AgZnGaSe3 [C2221, orthorhombic], temperature: 600, bands: hse06, carriers: electrons, doping: 19 / strained cells' stresses (r2SCAN) / longitudinal (P-wave) modulus fed into AMSET: 90 GPa
LiZnPS4 [I-4, tetragonal] / strained cells' stresses (r2SCAN+rVV10) / longitudinal (P-wave) modulus fed into AMSET: 58 GPa
Ag4GeO4 [P42/n] / strained cells' stresses (r2SCAN) / longitudinal (P-wave) modulus fed into AMSET: 74 GPa
Cu2GaBS4 [I-4, tetragonal] / strained cells' stresses (r2SCAN+rVV10) / longitudinal (P-wave) modulus fed into AMSET: 172 GPa
Cu2CdSiSeS3 [Pmn21], temperature: 600, bands: hse06, carriers: electrons, doping: 19 / strained cells' stresses (r2SCAN) / longitudinal (P-wave) modulus fed into AMSET: 116 GPa
K3SbSe4 [R3c, rhombohedral] / strained cells' stresses (r2SCAN+rVV10) / longitudinal (P-wave) modulus fed into AMSET: 26 GPa
Tl2SiSe3 [P-1] / strained cells' stresses (r2SCAN+rVV10) / longitudinal (P-wave) modulus fed into AMSET: 33 GPa
Zn2PBr [I-42d] / strained cells' stresses (r2SCAN) / longitudinal (P-wave) modulus fed into AMSET: 72 GPa
InAl2P3 [Cc, monoclinic] / strained cells' stresses (r2SCAN) / longitudinal (P-wave) modulus fed into AMSET: 143 GPa
Cd3Se2S [Cc, monoclinic] / strained cells' stresses (r2SCAN+rVV10) / longitudinal (P-wave) modulus fed into AMSET: 77 GPa
SrZnOSe [P63mc, hexagonal], temperature: 600, carriers: holes, doping: 19 / strained cells' stresses (r2SCAN+rVV10) / longitudinal (P-wave) modulus fed into AMSET: 108 GPa
MgCdZn2Te4 [I-42m, tetragonal] / strained cells' stresses (r2SCAN) / longitudinal (P-wave) modulus fed into AMSET: 68 GPa
ReTe2 [P-1] / strained cells' stresses (r2SCAN+rVV10) / longitudinal (P-wave) modulus fed into AMSET: 79 GPa
SbSiTe3 [R-3], temperature: 600, bands: hse06, carriers: electrons, doping: 19 / strained cells' stresses (r2SCAN+rVV10) / longitudinal (P-wave) modulus fed into AMSET: 43 GPa
Cu2CdO4 [I41/a, tetragonal] / strained cells' stresses (r2SCAN+U) / longitudinal (P-wave) modulus fed into AMSET: 223 GPa
CuPt-ordered InGaP2 / strained cells' stresses (r2SCAN+rVV10) / longitudinal (P-wave) modulus fed into AMSET: 135 GPa